Crystal & Space group & Case & Theory & Remark & Result \\
\hline
Zr5Mo & P4/mmm & (101) surface, 9.5 Å film & r²SCAN+SOC & - & vacuum work function 3.35 eV \\
AlAs4Ga7P4 & P3m1 & Ge_{As} (site 4 of 4), 1/12 substitution & HSE06 hybrid DFT & doubtful: it includes the strain energy of another functional's geometry & energy of substitution 1.67 eV \\